Crystal	Space group	Case	Functional	Remark	Result	measured
α-niobium dioxide	-	P = 6 GPa	CAM-B3LYP	-	lowest optical phonon at the zone centre (negative if imaginary) 75.32 cm⁻¹	-
InMn₅	#65	-	PBEsol+DMFT	-	largest lasting moment of a d shell in the paramagnet 3.194 μB; largest instantaneous moment of a d shell 3.421 μB	-
AlCsSe₂	#15	constrained to the CsGaSe₂ lattice	r2SCAN meta-GGA	-	bulk modulus 14 GPa	-
Rb₂SiSb₂	#72	-	r2SCAN meta-GGA	-	hole mass (harmonic mean over directions) 0.717 m_e; shear modulus (Hill average) 7.70 GPa; Young's modulus (Hill average) 20.05 GPa; Poisson's ratio (Hill average) 0.302; longitudinal speed of sound in a polycrystal 2.704 km/s	-
Ga₆InP₄As₃	#160	-	PET-OMat-S (machine-learned potential)	without LO-TO splitting	highest zone-center phonon frequency 358 cm-1	-
MgUSr₂O₆	#225	-	PBEsol+U	-	bulk modulus 120 GPa	-
Si₂CP₄	#41	[010]–[100] shear strain: +5.4%	GGA-PBEsol	-	density of states within about 0.4 eV of the Fermi level 0.156 states/eV per atom; energy relative to the unstrained cell 1.035 meV/atom; shear stress 0.311 GPa	-
SeO2	P42/mbc	at 4.5 GPa	HSE06+BSE	-	binding energy of the lowest direct exciton 0.641 eV; energy of the lowest bright exciton 4.493 eV; onset of strong absorption (10 per μm) 4.321 eV; reflectance at 589 nm 15.39 %; refractive index at 589 nm 2.291	SeO2 (P42/mbc) at ambient pressure: refractive index 1.76 (at 589 nm)
In₂AuIr₁₁Sc₂	#139	-	GGA-PBEsol	-	density 17.96 g/cm³; mean distance to the nearest neighbour 2.769 Å; lattice constant a 5.551 Å; lattice constant c 15.79 Å; mean distance from the Ir site to its 12 nearest neighbours 2.781 Å	-
Pb₂SnTeO₄Br₂	#38	+1.2% biaxial strain parallel to (100)	r2SCANh	-	calculated band gap 2.35 eV	-
LuFeSi	Cmcm	-	PET-OMat-S (machine-learned potential)	-	formation energy -0.57 eV/atom	-
Cu₂SiSe₃	#9	+1.5% biaxial strain parallel to (100)	r2SCAN meta-GGA	-	longest distance from Se to its first shell of neighbours 2.468 Å; strain normal to the (100) plane -0.951 %	-
Al₅RhTa	#123	-	SOGGA	-	volume 15.9 Å³/atom	-
NbSi7C8	P3m1	-	PET-OMat-S (machine-learned potential)	-	shear modulus (Hill average) 137.1 GPa; Young's modulus (Hill average) 335.5 GPa; elastic constant C11 425.7 GPa; elastic constant C12 102.2 GPa; elastic constant C13 70.84 GPa; elastic constant C33 481.0 GPa	-
wurtzite beryllium oxide	-	[112̄0]–[11̄00] shear strain: +3.6%	DSH	-	calculated band gap 11.43 eV	unstrained BeO (P63mc): band gap 10.59 eV (ground-state structure, not zinc-blende)
BiMnRbCl₆	#149	-	GGA-PBEsol	without LO-TO splitting	highest zone-center phonon frequency 250 cm-1	-
hafnium monoxide	#189	-3% axial strain in the [112̄0] direction	HSE12s+SOC	-	calculated smallest direct gap 0.491 eV	-
CuCeO₃	#167	-	SevenNet-l3i5 (machine-learned potential)	without LO-TO splitting	highest zone-center phonon frequency 502 cm-1	-
In2Si2S5O	Cm	-	HSE06 hybrid DFT	-	density 3.771 g/cm³; mean distance to the nearest neighbour 2.077 Å; lattice constant a 5.997 Å; lattice constant b 10.70 Å; lattice constant c 6.363 Å; β of the conventional cell 94.78 °	-
AuBa₂P	#160	-	r2SCAN meta-GGA	doubtful	hole mass (harmonic mean over directions) 4.653 m_e	-
InRh₆V	#123	-	GGA-PBEsol	-	volume 14.0 Å³/atom	-
vanadium oxydifluoride	#44	up-down-up-down spin configuration	HSE06+D3(BJ)	-	largest spin moment on one atom 1.091 μB; energy relative to the parallel start -0.215 meV per V atom	-
Rh₄VTi₃	#139	-	GGA-PBEsol	-	net magnetic moment 0.20 μB/atom	-
SbRuO₃	#221	-	GGA-PBEsol	-	calculated band gap 0.00 eV	-